* Ba2MgP2 (space group No. 36): HSE06 formation energy per atom -1.14 eV per atom
* Th2HfTe6 (space group No. 162): r2SCAN+rVV10 formation energy per atom -1.20 eV per atom
* Hf3ZrOs4 (space group No. 139): r2SCAN formation energy per atom -0.73 eV per atom
* Ba2CrTaO6 (space group No. 225): r2SCAN+U formation energy per atom -3.18 eV per atom
* Ba3Bi3CrO3 (space group No. 194): r2SCAN formation energy per atom -1.89 eV per atom
* LaCuS2 (space group P21/c): HSE06 formation energy per atom -1.68 eV per atom
* Ra2NdFeO5 (space group No. 14): r2SCAN+U formation energy per atom -2.78 eV per atom
* SiO2 (space group No. 122): PBE formation energy per atom -2.66 eV per atom [experimental value: SiO2 (α-quartz, P3121): formation enthalpy -911 kJ/mol (298 K)]
* CsSnI3 (space group No. 63): r2SCAN formation energy per atom -1.06 eV per atom
* GdLuS3 (space group No. 62): r2SCAN formation energy per atom -2.33 eV per atom
* Li2SrCaN2 (space group No. 115): r2SCAN formation energy per atom -0.69 eV per atom
* Gd2Fe2SiC (space group No. 71): r2SCAN formation energy per atom -0.35 eV per atom